{"compound": "T′-phase La2CuO4", "system": "(110) plane strained biaxially by +3%", "method": "HISS", "computed band-gap energy [eV]": 0.00}